With HISS, we obtain for V_O near the SiO₂/GaN(11̄00) interface (2-coordinated site (all Si) in amorphous SiO₂, 2.2 Å away from interface 2) (remark: one site in one model; the same calculation in HSE06 missed its lab check) an ε(+2/0) − E_VBM, GaN of 1.32 eV. With TASK, we obtain for V_N near the interface of coherently strained Al₀.₂₅Ga₀.₇₅N on GaN(0001) (6.1 Å into the Al₀.₂₅Ga₀.₇₅N from interface 1, the Ga-face (0001) of GaN against Al₀.₂₅Ga₀.₇₅N, site bonded to 1 Al + 3 Ga) (remark: one site in one model; one charge is only metastable; the same calculation in HSE06 missed its lab check) an ε(+3/+1) − E_VBM, GaN of -0.03 eV and an ε(+2/+1) − E_VBM, GaN of -0.12 eV. With TASK, we obtain for interstitial H near the interface of Al2O3 on GaN(0001) (5.1 Å into the GaN from interface 2, the N face, (000-1), of GaN against Al2O3, bonded to 1 N at charge +1, bonded to 3 Ga at charge -1) (remark: one site in one model; one charge is only metastable; the same calculation in HSE06 missed its lab check) an ε(+1/0) − E_VBM, GaN of 3.53 eV. Calculations on a Si dangling bond (backed by three N) with P in place of the Si near the interface of Si3N4 on the polar faces of GaN (depth 1.0 Å in a-Si₃N₄ from interface 2 with the N face (0001̄) of GaN) with r2SCAN meta-GGA (remark: one site in one model; one charge is only metastable; the same calculation in HSE06 missed its lab check) yield an ε(-1/-2) − E_VBM, GaN of 3.41 eV.